monoclinic HfO$_{2}$, $\mathrm{Sc_{Hf}}$–$\mathrm{La_{Hf}}$ center, charge -1, spin 1/2, about C1 symmetry, nucleus: Sc with 7 O at 2.03 to 2.63 Å, part of the defect, 2.04 Å from the atom with the most spin; hybrid DFT (HSE06) (remark: transition-metal guests' couplings missed their lab check; this charge is never the stable one); a$_{iso}$(⁴⁵Sc) -12.4 MHz; ⁴⁵Sc dipolar hyperfine coupling constant T (A$_{∥}$ = a$_{iso}$ + 2T) 0.92 MHz
substitutional Mg on the Ti site 1.3 Å below the Si-terminated C49-TiSi$_{2}$(021) surface, cell axes a < c < b, Mg moves off the lattice site on relaxation; RPBE on rescaled rev-vdW-DF2 geometries (remark: the same calculation in rev-vdW-DF2 missed its lab check on pure metals; the real surface would probably be partly covered by its own adatoms); substitutional energy of Mg at the Ti site (μ_Mg and μ_Ti from the pure solids) 1.76 eV; seg. energy (ref. like site at depth 4.5 Å, negative favors this site) -1.05 eV
gas-phase protolysis MoH2Cp2 + HBr → MoHCp2Br + H2; PBE0-D3(BJ)//ωB97X-D3(BJ) (remark: the same calculation in ωB97M-V missed its lab check on activation energies); enthalpy barrier at 298 K with respect to the free reactants on the singlet potential energy surface 80.0 kJ/mol
otherwise H-covered Si(110), gain peak (mostly the Ge-H stretch of GeH bonded to Ge and two Si) in the infrared difference spectrum (after less before, reacting groups only, field normal to the surface, 20 cm-1 line width) of the step AsH3(g) → AsH2* + H* (at two bonded surface atoms (bare Ge and bare Ge)), 1.3 nm² cell; r2SCAN+rVV10 (remark: the product may have lower forms); harmonic frequency 2060 cm^-1
atomic S on the Ni-terminated δ-Ni2Si(100) surface, axes b < a < c, 1.9 S atoms/nm², most stable site; rev-vdW-DF2; height of the sulfur atom over the uppermost atoms of the pristine surface 1.26 angstrom; S–Ni nearest-neighbour distance 2.17 angstrom; S–Si nearest-neighbour distance 2.34 angstrom; Bader charge on S -0.63 e
CHOH* dissociation to HCO* + H* on the HfN(100) surface exposing both Hf and N; rev-vdW-DF2 (remark: this method missed its lab check); activation energy from the adsorbed reactant 0.59 eV
alpha-GaN, $\mathrm{Be_{i}}$–$\mathrm{Fe_{Ga}}$ center, charge +1, spin 2, about Cs symmetry, nucleus: Ga with 4 N at 1.94 to 1.95 Å, 2.9 Å from the atom with the most spin; hybrid DFT (HSE06) (remark: the isotropic part lacks core polarization); isotropic hf interaction constant a of ⁶⁹Ga 7.36 MHz; ⁶⁹Ga anisotropic hyperfine parameter b (A∥ = a + 2b) 0.85 MHz
aqueous cleavage of the Mo-O bond of MoO$_{2}$(OH)-OMoO$_{2}$OH (a cluster model of MoO$_{3}$) by oxalic acid, with 3 extra explicit water molecules and 1 M etchant, route where the new group first attaches to the metal; PBE0-D3(BJ)/SMD//B3LYP-D4 (remark: this method missed its lab check; the change with temperature is unreliable; rough, as its top isn't a saddle; the metal has fewer neighbors than in many solids, so may react far more easily than its film; the metal may hold too few waters; ωB97M-V's barriers on metals are below measured ones; forms with a further bridge, which can be much lower, were left out); log10(k$_{Eyring}$/s⁻¹) per bond at 80 °C with 1 mol/L etchant 5.3
reaction Co(Me-amd)2* → Co(Me-amd)* + Me-amd* on Co/Si-terminated CoSi2(110), Me-amd: N,N'-dimethylacetamidinate; harmonic transition-state theory on optB88-vdW//rev-vdW-DF2 (remark: the same calculation in rev-vdW-DF2 missed its lab check on barriers; DFT didn't follow the whole path); log10 of the forward rate constant in s⁻¹ at 200 °C 6.4; log10 of the forward rate constant in s⁻¹ at 300 °C 7.4; log10 of the forward rate constant in s⁻¹ at 400 °C 8.2; base-10 logarithm of the per-site reverse rate constant in s⁻¹ at 300 °C and unit coverages -14.9; log10 of the reaction probability per incident gas molecule at 300 °C 0.0
Ti-site co-substituted α-PbO$_{2}$-type TiO$_{2}$ (1 Sr + 2 Ta, 16-f.u. cell), energetically preferred among sampled configurations, mechanically free, P1 structure; HSE06 on r2SCAN+rVV10 geometries (remark: not checked against measurements; the α-PbO2-type cell is partly reconstructed; the α-PbO2-type cell's phonons weren't tested); theoretical band-gap energy 4.29 eV
•Ge≡Ge3 defect near the GeO$_{2}$/Ge(001) interface, 1.5 Å into the Ge from interface 2, total charge 0, reaction: Ge• + H2O → Ge-OH + H; r2SCAN+rVV10 (remark: one path at one site in one model; the end is hardly a minimum; not checked against measurements); E$_{FS}$ − E$_{IS}$ 1.61 eV
amorphous InGaO_x (In/Ga = 3/1), O atom (neighbours In at 2.08 Å (which has 4 O), In at 2.09 Å (4 O), In at 2.18 Å (6 O); 2.89 Å from the defect) at an O vacancy with one H 3.4 Å away (charge 0; as H on metal; the missing O was bonded to 2 In and 1 Ga; the metals nearest to the vacant site are In at 2.0 Å, In at 2.1 Å, In at 3.4 Å, In at 3.5 Å and In at 3.7 Å); DFT (r2SCAN) (remark: not checked against measurements; a learned potential made the glass; this form is never the stable one in HSE06); ¹⁷O Fermi contact term -98.0 MHz; ¹⁷O HFC tensor principal value of least magnitude -72.0 MHz; principal ¹⁷O HFCC (middle in magnitude) -73.0 MHz; principal value of A(¹⁷O) with the largest magnitude -148 MHz
tetragonal Ta$_{2}$Si in I4/mcm; PBEsol + non-self-consistent spin-orbit coupling on rescaled r2SCAN geometries (remark: not checked against measurements); ballistic conductance per cross-sectional area of the bulk crystal for [001] transport at 300 K 0.324 ×10¹⁵ S/m²
cubic InAl$_{3}$As$_{4}$ in P-43m, $\mathrm{Mg_{Al}}$ center, ordered alloy, chemical potentials referenced to the elemental phases; r2SCAN with HSE06 band edges (remark: not checked against measurements); formation energy with the Fermi level at midgap 0.10 eV; most stable charge state with the Fermi level at midgap -1 e
gas-phase ligand-exchange reaction PtF$_{6}$ + SiH$_{3}$N(CH$_{3}$)$_{2}$ → Pt(N(CH$_{3}$)$_{2}$)F$_{5}$ + SiH$_{3}$F; r2SCAN-D4 on a saddle from the learned potential OrbMol-v2 (remark: not checked against measurements; DFT didn't confirm this saddle; strong spin-orbit coupling is left out); ZPE-uncorrected energy of TS 1 of 2 relative to separated reactants, triplet path -155.0 kJ/mol
amorphous Ga-Zn oxide (Ga:Zn = 1:1), O atom (bonded to 1 Ga and 3 Zn; 3.87 Å from the defect) at an O vacancy holding one H (charge +1; as H on metal; the missing O was bonded to 1 Ga and 3 Zn; nearest metals Zn at 1.7 Å, Zn at 2.0 Å, Ga at 2.1 Å, Zn at 2.9 Å and Ga at 3.4 Å); HSE06 on r2SCAN geometries (remark: such values missed their lab check; a learned potential made the glass); ¹⁷O C_Q -4.28 MHz
gaseous GeClI2, name: chlorodiiodogermyl radical; binary-encounter-Bethe (BEB) theory on Hartree-Fock orbitals with an ωB97M-V threshold (remark: this method missed its lab check); maximum total electron ionization cross section σ$_{max}$ 16.3 Å²
substitutional Cl on a Cu site at the metastable Al-terminated θ-CuAl$_{2}$(001)/N-terminated WC-type TaN(0001) coincidence interface, interfacial solute density of one atom per 1.08 nm², 3:15 surface cells in coincidence at 15°, TaN side strained by 0.1% and -3.7%; DFT (r2SCAN) (remark: not checked against measurements; an idealized interface, with no sites tried inside the TaN; the clean interface may be only metastable; a lower structure may exist; the fracture surfaces are metastable; a lower, rearranged form isn't counted; may depend strongly on the coverage; the conductor would break within itself first); free-surface segregation energy from its most stable form, off the lattice sites beside an empty Cu site, in bulk CuAl2 (negative if bound) (solute on the CuAl2 fracture surface) -3.99 eV
lone Mo adatom on the Ta-alloyed Al(111) surface, with Ta in 25% of top-layer sites; r2SCAN+rVV10 (remark: not checked against measurements; the added element's arrangement is assumed); lowest hopping diffusion barrier 0.653 eV; activation energy for adatom exchange with a surface atom 1.087 eV
a single Al adatom on Pt(100); transition-state theory on RPBE with r2SCAN+rVV10's prefactor (remark: the same calculation in r2SCAN+rVV10 missed its lab check on barriers; the prefactor is assumed, and may be tenfold off); Γ$_{ex}$ per path for adatom exchange with a surface atom at 25 °C 4.9e+06 s⁻¹; Γ$_{ex}$ per path for adatom exchange with a surface atom at 100 °C 8.7e+07 s⁻¹; Γ$_{ex}$ per path for adatom exchange with a surface atom at 250 °C 2.3e+09 s⁻¹; Γ$_{ex}$ per path for adatom exchange with a surface atom at 400 °C 1.5e+10 s⁻¹
reaction Ti(CH3CH(CH3)O)4(g) + (CH3)2NNH2(g) → TiN(s) + 3 CH3C(CH3)O(g) + CH3CH2CH3(g) + HN(CH3)2(g) + 1/2 H2(g) + H2O(g); r2SCAN+rVV10//rev-vdW-DF2 (remark: this method missed its lab check, putting depositions too far uphill); ΔE$_{el}$ for the reaction 1.41 eV; free energy change of the reaction at 200 °C, 1 bar of each gas -2.47 eV; free energy change of the reaction at 300 °C, 1 bar of each gas -3.18 eV; free energy change of the reaction at 400 °C, 1 bar of each gas -3.89 eV
layer of O adatoms on Sc-terminated ScSi(010), axes c < a < b, 5.2 O atoms/nm²; RPBE on rescaled rev-vdW-DF2 geometries (remark: the same calculation in rev-vdW-DF2 missed its lab check on pure metals); E$_{ads}$ per O atom vs. gas-phase H$_{2}$O − H$_{2}$, negative when exothermic -1.31 eV
uncoated RuO$_{2}$(110) substrate, ordered monolayer of the carboxylic acid C19H38O2 (R-COOH → RCOO* + H*, R = octadecyl, H* on a surface anion); optB88-vdW on rev-vdW-DF2 geometries (remark: not checked against measurements; r2SCAN+rVV10's magnetism here may be an artefact; a small difference, which magnifies errors; at one density or more, without spin, though the layer may be magnetic); energy change per molecule added on taking the packing density from 2.55 to 3.40 per nm² (negative if energy is released) -3.8 eV
amorphous Ga$_{2}$O$_{3}$, Ga atom (bonded to 4 O; 3.68 Å from the defect) at interstitial H (charge -1; as H on metal; nearest metals Ga at 1.5 Å, Ga at 2.2 Å, Ga at 2.7 Å, Ga at 2.8 Å and Ga at 2.9 Å); DFT (r2SCAN) (remark: not checked against measurements; a learned potential made the glass; usually not the lowest form at this charge; without the cell's charged background, about 0.2 eV higher per unit of positive charge; with the core hole its sign may differ); initial-state Ga 1s core-level shift (CLS) from the mean Ga binding energy in the defect-free film 0.16 eV; Ga 1s BE shift (initial state only, same atom, defective minus pristine) 0.07 eV